Task: estimate the ωB97X-D3(BJ) result for gaseous BH3(NH3) (name: amminetrihydridoboron).
Answer: net atomic charge of boron in the Hirshfeld scheme -0.09 e, stockholder (Hirshfeld) charge on each H atom attached solely to the central B -0.11 e and Hirshfeld charge of the ammine ligand 0.41 e

Task: estimate the ωB97X-D3(BJ) result for gaseous BCl3(OMe2)⁺ (doublet, cation of: trichloro(dimethyl ether)boron).
Answer: net atomic charge of boron in the Hirshfeld scheme 0.14 e, least positive chlorine partial atomic charge (Hirshfeld) -0.03 e, maximum Hirshfeld partial charge among the Cl atoms 0.17 e, Hirshfeld charge on the dimethyl ether ligand 0.55 e, net Hirshfeld spin population at the B site 0.02 and minimum Hirshfeld spin population on any Cl atom 0.00

Q: What does ωB97X-D3(BJ) give for gaseous BCl3(NMe3)⁺ (doublet, in loosely held pieces, cation of: trichloro(trimethylamine)boron)?
A: The net atomic charge of boron in the Hirshfeld scheme is 0.17 e, the least positive chlorine partial atomic charge (Hirshfeld) is -0.05 e, the maximum Hirshfeld partial charge among the Cl atoms is 0.01 e, the net Hirshfeld spin population at the B site is 0.00 and the Hirshfeld spin population per Cl atom is 0.00.

Q: What does ωB97X-D3(BJ) give for gaseous BHF⁻ (singlet, anion of: fluorohydridoboron)?
A: The net atomic charge of boron in the Hirshfeld scheme is -0.54 e, the net atomic charge of hydrogen in the Hirshfeld scheme is -0.19 e and the net atomic charge of fluorine in the Hirshfeld scheme is -0.27 e.

Q: What does ωB97X-D3(BJ) give for gaseous B(tBu)Cl2 (name: (tert-butyl)dichloroborane)?
A: The net atomic charge of boron in the Hirshfeld scheme is 0.17 e, the Hirshfeld charge q(tBu) is -0.03 e and the Hirshfeld atomic charge of each Cl is -0.07 e.

Q: What does ωB97X-D3(BJ) give for gaseous BOF2 (name: difluorooxoboron)?
A: The net atomic charge of boron in the Hirshfeld scheme is 0.39 e, the net atomic charge of oxygen in the Hirshfeld scheme is -0.12 e, the Hirshfeld atomic charge of each F is -0.14 e, the net Hirshfeld spin population at the B site is 0.04, the net Hirshfeld spin population at the O site is 0.91 and the Hirshfeld spin population per F atom is 0.03.

Q: What does ωB97X-D3(BJ) give for gaseous BF3(OMe2) (name: (dimethyl ether)trifluoroboron)?
A: The net atomic charge of boron in the Hirshfeld scheme is 0.26 e, the Hirshfeld atomic charge of each F is -0.20 e and the Hirshfeld charge on the dimethyl ether ligand is 0.35 e.